Computed values

SiHCl3 on the CH2CHCH2-modified CoSi2(111) slab (silicon termination, initial CH2CHCH2 surface density 6.3 per nm²), slab area 1.12 × 10⁻¹⁴ cm² per cell by rev-vdW-DF2 (remark: the surface itself rearranges; the search may have missed a lower arrangement of the layer) => largest Cl-Si bond length inside the adsorbate 2.05 Å, Si–H bond distance in the adsorbate 1.47 Å
hexagonal lanthanum oxide, (Hf_La + V_La) complex, charge -2, on the O site with 4 La at 2.37 to 2.45 Å, atom: O with 1 Hf at 2.09 Å and 3 La at 2.48 to 2.72 Å, 2.1 Å from the defect by HSE06 ΔSCF on r2SCAN geometries (remark: such values missed their lab check) => oxygen 1s core-electron binding energy minus its value at the same site in the defect-free lattice 0.13 eV, O 1s XPS chemical shift vs. the mean of all oxygen sites in the defect-free crystal -0.13 eV
monoclinic hafnium oxide, (N_O + Ta_Hf) complex, charge +1, spin 1/2, on the O site with 3 Hf at a mean 2.08 Å, about C1 symmetry, nucleus: N with 1 Ta at 2.02 Å and 2 Hf at 2.16 to 2.22 Å, part of the defect and with the most spin by r2SCAN on HSE06 geometries (remark: this charge is never the stable one) => C_Q(¹⁴N) 6.08 MHz, atomic spin population (Voronoi partitioning) 0.810 electrons
Si0.5Ge0.5(100)(2×1) surface with one chlorine atom bonded to each end of every dimer, C atom (in C6H16NSi; bonded to 3 H and C; one of 4 alike) of reacted SiH3(NiPr2) (split into C6H16ClNSi (with Cl from the slab, with no bond to the surface) and H (on Ge)), surface coverage 0.82 nm⁻² by r2SCAN ΔSCF on r2SCAN+rVV10 geometries (remark: its lab check passed, but had no case like this; one random arrangement of the alloy; other products may be lower) => C 1s core ionization energy (relative to the vacuum level of the surface with no adsorbate, calibrated using one experimental peak) 289.62 eV
amorphous InGaZnO_x (In/Ga/Zn molar ratio 3/2/1), O atom (bonded to 3 In and 1 Ga; 3.78 Å from the defect) at interstitial H (charge -1; as a hydroxyl; nearest metals Ga at 2.4 Å, Ga at 2.5 Å, Zn at 2.5 Å, In at 2.7 Å and In at 2.7 Å) by HSE06 on r2SCAN geometries (remark: such values missed their lab check; a learned potential made the glass; it may ionize in a larger cell; metals trap two of the electrons, and in HSE06 such forms are almost never as stable as charge +1; the sign means little, as η is near 1) => electric quadrupole coupling constant C_Q of the O-17 nucleus 1.54 MHz
Mo self-adatom on Mo(110) with 25 at.% Ir in the outermost layer by transition-state theory on r2SCAN+rVV10 (remark: not checked against measurements; the added element's arrangement is assumed; the prefactor is assumed, and may be tenfold off) => site-exchange rate per path with a top-layer atom, 25 °C 1.5e-18 s⁻¹, site-exchange rate per path with a top-layer atom, 100 °C 1.8e-12 s⁻¹, site-exchange rate per path with a top-layer atom, 250 °C 1.6e-05 s⁻¹, site-exchange rate per path with a top-layer atom, 400 °C 0.12 s⁻¹
Ce-substituted ZnO (P63mc, Zn-site dopant fraction 2.08%, dopant density 8.8×10²⁰ cm⁻³), periodic neutral dopants, r2SCAN lattice of the undoped material, dopant site symmetry m, SOC not included by DFT (r2SCAN) (remark: not checked against measurements; another form is close in energy, and other methods may prefer it; the relaxation didn't fully converge) => Fermi energy referenced to the CBM (RBA, dopant-free host, same electron density) 1.060 eV, density of states at E_F with the host bands unperturbed and E_F shifted to give the same electron concentration 1.7e+21 per eV per cm³
copper (space group Fm-3m), cleavage along a (111) plane doped with S at Cu sites, Γ_S = 18.09 nm⁻² (1 per primitive 2D cell), cell charge q = 0, cleaved between atomic planes spaced by 2.06 Å by DFT (r2SCAN) (remark: not checked against measurements) => rigid ΔW_sep per S atom (doped minus pure crystal) -0.67 eV, ideal cleavage strength (rigid separation) 9.64 GPa, relative change in peak traction with respect to the pure crystal -56.6 %
Ru(acac)2(CO)2 adsorbed on Al-terminated RuAl(100) precovered with 22.3 Ru per nm², 1.61 nm² cell, acac: acetylacetonate by optB88-vdW//rev-vdW-DF2 (remark: the same calculation in rev-vdW-DF2 missed its lab check on clean surfaces; the program warned about an electronic state; the search may have missed a lower arrangement of the layer) => surface binding energy of the adsorbate, E_b (negative if bound) -5.16 eV
H abstraction from HCOOH* forming HCOO* and H* on Ru(0001) functionalized with 2.5 acac per nm², 1.59 nm² cell, acac: acetylacetonate by optB88-vdW//rev-vdW-DF2 (remark: the same calculation in rev-vdW-DF2 missed its lab check on clean surfaces' barriers; any barrier to entering the layer is left out) => TS energy vs. gas-phase reactant -0.45 eV
a-Ga-Zn-O (cation ratio Ga:Zn = 2:1), Zn atom (bonded to 5 O; 2.97 Å from the defect) at an O vacancy holding one H (charge -1; as H on metal; the missing O was bonded to 2 Ga and 1 Zn; nearest metals Ga at 1.7 Å, Zn at 2.0 Å, Ga at 2.5 Å, Zn at 3.0 Å and Ga at 3.1 Å) by HSE06 on r2SCAN geometries (remark: such values missed their lab check; a learned potential made the glass; metals trap two of the electrons) => C_Q (e²qQ/h) of ⁶⁷Zn -15.6 MHz
initially bare 4H-SiC(11-20), after adsorbing 1.9 Br per nm², removal of one surface atom as SiBr(g), 1.07 nm² cell by r2SCAN+rVV10 (remark: not checked against measurements; an upper bound) => lowest removal energy found among the sites, with any ligands supplied by the surface 8.99 eV
amorphous InGaZnO_x (In/Ga/Zn molar ratio 4/2/3), O atom (bonded to 2 In and 2 Ga; to 1 In and 2 Ga without the defect; 3.38 Å from the defect) at an O vacancy (charge 0; the missing O was bonded to 2 In and 1 Zn; nearest metals In at 1.8 Å, Zn at 2.0 Å, In at 2.1 Å, In at 3.5 Å and Ga at 3.5 Å) by LAK on r2SCAN geometries (remark: such values missed their lab check; a learned potential made the glass) => electric quadrupole coupling constant C_Q of the O-17 nucleus 2.91 MHz
tantalum(V) nitride (space group Cmcm), Be_Ta, Wyckoff position 8f, coordinated by 6 N at 2.09 Å on average by hybrid DFT (HSE06) (remark: this charge state isn't settled) => nearest-neighbour Be–N distance, charge state +1 1.73 Å, displacement of Be from the lattice site in charge state +1 0.62 Å, nearest-neighbour Be–N distance, charge state -3 1.64 Å, displacement of Be from the lattice site in charge state -3 0.80 Å
unpassivated GaN(10-10) surface, etch step PF3(g) → F (on 1 Ga) + PF2 (on 1 Ga and 1 N), with the surface's Ga-N formed, and Ga-N parted (PF3 breaking its P-F bond), simulation box with 0.99 nm² in-plane area by HSE06-D3(BJ)//r2SCAN+rVV10 (remark: the saddle covers only a later part of the step) => calculated thin-slab band gap including surface states at the transition state 2.55 eV
AlN (wurtzite), Mg content 16.7% and Ti content 16.7% of cation sites, film orientation (0001), biaxial strain -2%, one Al32Mg8Ti8N48 SQS, switching path: uniform, via layered hexagonal by r2SCAN+rVV10 (remark: not checked against measurements) => activation barrier for ferroelectric switching 409.6 meV per formula unit, energy difference between the reversed and initial states at fixed dopant positions -1.0 meV per formula unit, ferroelectric polarization P_s along c, half of the total reversal 2P_s 135.1 μC/cm²
reaction W(CH3)6(g) + (CH3)2NNH2(g) → W(s) + CH3NCH2(g) + HCN(g) + 5 CH4(g) by CCSD(T) with measured sublimation enthalpies => reaction enthalpy at 298 K -5.27 eV
OsAl (space group Pm-3m), Hf impurity, chemical potentials bounded by the elemental phases or spontaneous vacancy formation, competing compounds not considered by PBEsol on r2SCAN geometries (remark: the same calculation in r2SCAN missed its lab check) => Q (V_Al mechanism, equilibrium, Os-rich, from the most stable site) 6.40 eV, activation energy for Al-vacancy-mediated diffusion at equilibrium under Al-rich conditions, referenced to the most stable site 7.34 eV
Ni substituting for Ti at the (113) twin boundary in C54 TiSi2, one solute atom per 0.72 nm², with a the shortest axis and c the longest by DFT (PBEsol) (remark: not checked against measurements) => solute binding energy at the most stable site relative to a substitutional site in bulk TiSi2, negative if bound -1.80 eV
P-4m2 Si3Ge with 1.9×10²⁰ Sb atoms/cm³ occupying 0.521% of the Si positions, long-range-ordered alloy, q = 0 dopant with periodic images, nearest neighbors 2 Si and 2 Ge, r2SCAN lattice of the undoped host, site point group mm2, no SOC by TASK on r2SCAN geometries (remark: the same calculation in HSE06 missed its lab check; another form is close in energy, and other methods may prefer it; the sampled k-points may miss some valleys) => Fermi energy E_F above the valence-band maximum (VBM) 1.003 eV, conduction-electron optical mass m_opt 0.448 m0, unscreened plasma energy ħω_p 0.762 eV
GaN (wurtzite), Zn content 4.17% and Ge content 4.17% of cation sites, σ = 0, Ga44Zn2Ge2N48 SQS (one configuration), homogeneous P reversal, wurtzite → h-BN-like → inverted wurtzite by DFT (r2SCAN) (remark: the same calculation in r2SCAN+rVV10 missed its lab check; real films switch at far lower fields) => intrinsic coercive field for forward switching, from the steepest slope of the energy path 38.8 MV/cm, intrinsic switching field from the maximum slope of the energy path, backward 39.2 MV/cm
amorphous GeSe, reaction Ge-Se + H2 → Ge-H + H-Se of one molecule with one Ge-Se bond, at one 2.52 Å bond picked as typical, with the attacked Ge bonded to 3 Se, and the leaving Se to 2 Ge at an angle of 109° to the bond by PBE0-D3(BJ) on r2SCAN+rVV10 geometries (remark: not checked against measurements; a learned potential made the glass; includes a lasting rearrangement of the glass) => encounter complex energy relative to the infinitely separated molecule and glass 0.14 eV
gaseous Sb(NMe2)3, name: tris(dimethylamido)antimony by binary-encounter-Bethe (BEB) theory on G0W0 levels//ωB97X-D3(BJ) (remark: not checked against measurements) => Maxwell-averaged electron ionisation rate coefficient ⟨σv⟩ at T_e = 2 eV 1.4e-15 m³/s, Maxwell-averaged electron ionisation rate coefficient ⟨σv⟩ at T_e = 3 eV 8.8e-15 m³/s, Maxwell-averaged electron ionisation rate coefficient ⟨σv⟩ at T_e = 5 eV 4.9e-14 m³/s, Maxwell-averaged electron ionisation rate coefficient ⟨σv⟩ at T_e = 10 eV 2.3e-13 m³/s
gaseous NHBr2, name: dibromoamine by binary-encounter-Bethe (BEB) theory on G0W0 levels//ωB97X-D3(BJ) (remark: not checked against measurements) => peak position of the electron-impact ionization cross section 66 eV
gas-phase dissociative electron attachment e⁻ + SnMe3(NiPr2) → SnMe2(NiPr2) + CH3⁻ by PBE0-D3(BJ)//ωB97X-D3(BJ) (remark: not checked against measurements) => E_th (thermochemical, 0 K) 2.78 eV
diamond-cubic Ge (space group Fd-3m), P on Ge's site next to a vacancy of Ge, at the measured lattice, charge 0, spin 1/2, about Cs symmetry, nucleus: Ge with 3 Ge at 2.46 to 2.48 Å, with the most spin by r2SCAN on HSE06 geometries (remark: probably depends on the cell's size; sensitive to the k-mesh; rough, as it's sensitive to the k-mesh; the isotropic part lacks core polarization) => ⁷³Ge isotropic HF parameter a -154 MHz, uniaxial part (A∥ − A_iso)/2 of the Ge-73 hyperfine tensor -14.1 MHz
splitting of adsorbed MoF5 into adsorbed MoF4 and one F adatom on the Si-terminated (112) face of tetragonal MoSi2 precovered with fluorine at an areal density of 14.5 atoms/nm², slab area 1.24 × 10⁻¹⁴ cm² per cell by harmonic transition-state theory on rev-vdW-DF2 (remark: this method missed its lab check on clean surfaces' barriers; the surface itself rearranges; the layer rearranges into a lower form than its reference; an adsorbed state may be short-lived; it may split as it lands; the layer has a lower arrangement that the search missed; counts from the reactant's rearranged layer; the top may be too high, as its layer is in a higher form than the reactant's; may include a further rebuilding of the surface; may be too fast, as any rise to the separated fragments isn't counted) => log10 k_fwd (s⁻¹) at 200 °C -6.8, log10 k_fwd (s⁻¹) at 300 °C -3.9, log10 k_fwd (s⁻¹) at 400 °C -1.8
aqueous conversion of [Ti(C3H2O4)(H2O)4]⁺ (octahedral, doublet, ligand bound by 2 carboxyl O) to [Ti(C3H3O4)(OH)(H2O)3]⁺ (octahedral, doublet, ligand bound by 2 carboxyl O, protonated at carboxyl O), balanced by liquid water; ligand, in any protonation state: malonate by LC-ωPBE-D3(BJ)/SMD//B3LYP-D4 with no outer waters (remark: not checked against measurements) => standard ΔG at 25 °C 14.1 kJ mol⁻¹
reactant complex of the gas-phase abstraction Ti(CH3)2Cp2 + NH2 → Ti(CH2)(CH3)Cp2 + NH3, multiplicity = 2 by PW6B95-D3(BJ)//ωB97X-D3(BJ) (remark: not checked against measurements) => H(298 K) − ΣH(free reactants, 298 K) -7.3 kJ mol⁻¹
reaction Sc(acac)3* → Sc(acac)2* + acac* on Al/Sc-terminated Al3Sc(111) precovered with 15.3 Al per nm², 2.03 nm² cell, acac: acetylacetonate by r2SCAN+rVV10//rev-vdW-DF2 (remark: the same calculation in rev-vdW-DF2 missed its lab check on clean surfaces' barriers; the barrier may be far too high, as the path may not begin at the reactant's lowest pose; the surface itself rearranges; DFT didn't follow the whole path; it binds differently on the clean surface) => ΔE_a,app (covered − clean), with gas-phase reference states 0.98 eV
reaction NiCp2(g) + 3 SiH2Cl2(g) → NiSi(s) + 2 CpH(g) + 2 SiHCl3(g) + H2(g) by r2SCAN+rVV10//rev-vdW-DF2 (remark: this method missed its lab check, putting depositions too far uphill) => ΔE_rxn (electronic) -1.77 eV, reaction free energy at 200 °C with each gas at 1 bar -2.16 eV, reaction free energy at 300 °C with each gas at 1 bar -2.25 eV, reaction free energy at 400 °C with each gas at 1 bar -2.34 eV
gas-phase dissociative electron attachment e⁻ + Co(MeCp)(C4H6) → Co(MeCp)⁻ + 1,3-C4H6, ligand: butadiene by ωB97M-V//ωB97X-D3(BJ) (remark: not checked against measurements) => E_th (thermochemical, 0 K) 1.64 eV